monoclinic ZrO2, space group P21/c, with Si substituted on 6.25% of the cation sublattice, on a (001) polar-phase template at +3% epitaxial strain, in its own energetically favored orientation, one Zr30Si2O64 quasirandom configuration | r2SCAN+rVV10 | mean Bader charge of Si 3.29 e | mean Bader charge of Zr 2.68 e | mean Bader charge of O -1.36 e
antipolar orthorhombic Pbca Hf0.5Zr0.5O2 with a silicon cation fraction of 6.25%, on a (111) polar-phase template at +3% epitaxial strain, in its own energetically favored orientation, one Hf15Zr15Si2O64 quasirandom configuration | r2SCAN+rVV10 | mean Bader charge of Si 3.28 e | mean Bader charge of Hf 2.73 e | mean Bader charge of Zr 2.69 e | mean Bader charge of O -1.37 e
antipolar orthorhombic (Pbca) ZrO2 with Si on 12.5% of the cation sites, with the dopants filling adjacent cation planes in turn, normal to the polar phase's c axis, stress-free, Zr28Si4O64 cell | r2SCAN+rVV10 | mean Bader charge of Si 3.30 e | mean Bader charge of Zr 2.69 e | mean Bader charge of O -1.38 e
polar orthorhombic (Pca21) HfO2 with Si on 6.25% of the cation sites, clamped to the polar phase's (001) plane at +2% biaxial strain, in its own lowest orientation, one quasi-random Hf30Si2O64 cell | r2SCAN+rVV10 | mean Bader charge of Si 3.30 e | mean Bader charge of Hf 2.73 e | mean Bader charge of O -1.38 e
t-phase (P42/nmc) Hf0.5Zr0.5O2 with Si dopants on 3.12% of cation sites and non-charge-compensating vacancies on 1.56% of O sites, zero pressure, one Zr16Hf15SiO63 SQS | r2SCAN+rVV10 | mean Bader charge of Si 3.30 e | mean Bader charge of Hf 2.74 e | mean Bader charge of Zr 2.63 e | mean Bader charge of O -1.37 e
antipolar orthorhombic Pbca HfO2 with a silicon cation fraction of 12.5%, zero pressure, one Hf28Si4O64 SQS | r2SCAN+rVV10 | mean Bader charge of Si 3.28 e | mean Bader charge of Hf 2.73 e | mean Bader charge of O -1.40 e
non-polar orthorhombic (Pbcn) HfO2 with Si on 12.5% of the cation sites, with the dopants filling adjacent cation planes in turn, normal to the polar phase's a axis, stress-free, Hf28Si4O64 cell | r2SCAN+rVV10 | mean Bader charge of Si 3.31 e | mean Bader charge of Hf 2.74 e | mean Bader charge of O -1.40 e